DFT results

## Ge3Sn2S3Se7 (#156)
r²SCAN+rVV10 results
theoretical density: 5.247 g/cm^3
nearest-neighbor distance averaged over all atoms: 2.575 Å
lattice constant a: 3.641 Å
c-axis lattice parameter: 30.45 Å
mean distance d_avg of the 6 nearest atoms from the Ge site: 2.528 Å

## Na2BaSrB2O6 (#12), C2/m-type order, 40% pairs of dissimilar atoms
r²SCAN results
theoretical density: 4.190 g/cm^3
nearest-neighbor distance averaged over all atoms: 1.749 Å
lattice constant a: 13.92 Å
length of lattice vector b: 5.486 Å
c-axis lattice parameter: 9.355 Å
β (conventional cell): 120.4 degrees

## TaMoTe4 (#38)
r²SCAN+rVV10 results
theoretical density: 8.168 g/cm^3
nearest-neighbor distance averaged over all atoms: 2.742 Å
lattice constant a: 3.649 Å
length of lattice vector b: 14.02 Å
c-axis lattice parameter: 6.257 Å
mean distance d_avg of the 6 nearest atoms from the Ta site: 2.783 Å

## YGeTeO6 (#149)
r²SCAN results
theoretical density: 5.665 g/cm^3
nearest-neighbor distance averaged over all atoms: 1.969 Å
lattice constant a: 5.175 Å
c-axis lattice parameter: 4.868 Å
mean distance d_avg of the 6 nearest atoms from the Y site: 2.309 Å

## Se2Br (#12)
rev-vdW-DF2 results
theoretical density: 4.721 g/cm^3
nearest-neighbor distance averaged over all atoms: 2.597 Å
lattice constant a: 13.21 Å
length of lattice vector b: 3.679 Å
c-axis lattice parameter: 7.637 Å
β (conventional cell): 115.6 degrees

## ScMn2Sn2 (#139)
GGA-PBEsol results
remark: not the ground state
theoretical density: 6.962 g/cm^3
nearest-neighbor distance averaged over all atoms: 2.677 Å
lattice constant a: 3.913 Å
c-axis lattice parameter: 12.22 Å
mean distance d_avg of the 8 nearest atoms from the Sc site: 3.094 Å

## Hf4SnSe6Te4 (#156)
r²SCAN+rVV10 results
theoretical density: 7.228 g/cm^3
nearest-neighbor distance averaged over all atoms: 2.737 Å
lattice constant a: 3.857 Å
c-axis lattice parameter: 32.39 Å
mean distance d_avg of the 6 nearest atoms from the Sn site: 2.811 Å

## cubic GeTe
r²SCAN results
theoretical density: 6.227 g/cm^3
nearest-neighbor distance averaged over all atoms: 2.989 Å
lattice constant a: 5.978 Å
mean distance d_avg of the 6 nearest atoms from the Te site: 2.989 Å
measured: density 6.14 g/cm³ (halite), a = 6.009 Å (NaCl type, high-temperature cubic phase, above about 720 K)

## Y2WMoSn2C (#8)
r²SCAN results
theoretical density: 8.230 g/cm^3
nearest-neighbor distance averaged over all atoms: 2.403 Å
lattice constant a: 11.40 Å
length of lattice vector b: 3.853 Å
c-axis lattice parameter: 7.565 Å
β (conventional cell): 120.9 degrees

## CrP (#109)
r²SCAN results
theoretical density: 5.671 g/cm^3
nearest-neighbor distance averaged over all atoms: 2.316 Å
lattice constant a: 3.025 Å
mean distance d_avg of the 6 nearest atoms from the Cr site: 2.319 Å
measured: CrP (Pnma): density 5.49 g/cm³ (X-ray)

## RhGa2Al6 (P-62m)
r²SCAN results
theoretical density: 4.597 g/cm^3
nearest-neighbor distance averaged over all atoms: 2.555 Å
lattice constant a: 6.910 Å
c-axis lattice parameter: 3.531 Å
mean distance d_avg of the 9 nearest atoms from the Rh site: 2.540 Å

## RuNi5 (#65)
GGA-PBEsol results
theoretical density: 10.04 g/cm^3
nearest-neighbor distance averaged over all atoms: 2.479 Å
lattice constant a: 3.524 Å
length of lattice vector b: 10.55 Å
c-axis lattice parameter: 3.509 Å
mean distance d_avg of the 12 nearest atoms from the Ru site: 2.487 Å

## AgCu2TiSe4 (I-42m)
r²SCAN results
theoretical density: 5.436 g/cm^3
nearest-neighbor distance averaged over all atoms: 2.435 Å
lattice constant a: 5.678 Å
c-axis lattice parameter: 11.35 Å
mean distance d_avg of the 4 nearest atoms from the Ti site: 2.410 Å

## Sr2CoO2ClI (I4mm)
r²SCAN results
theoretical density: 4.887 g/cm^3
nearest-neighbor distance averaged over all atoms: 2.470 Å
lattice constant a: 4.066 Å
c-axis lattice parameter: 17.62 Å
mean distance d_avg of the 4 nearest atoms from the Co site: 2.035 Å

## Mg5NiIn (#123)
r²SCAN results
theoretical density: 3.454 g/cm^3
nearest-neighbor distance averaged over all atoms: 2.774 Å
lattice constant a: 4.473 Å
c-axis lattice parameter: 7.091 Å
mean distance d_avg of the 8 nearest atoms from the Ni site: 2.649 Å

## IrPt2Al4 (#12)
r²SCAN results
theoretical density: 10.55 g/cm^3
nearest-neighbor distance averaged over all atoms: 2.494 Å
lattice constant a: 13.34 Å
length of lattice vector b: 2.936 Å
c-axis lattice parameter: 6.273 Å
β (conventional cell): 117.8 degrees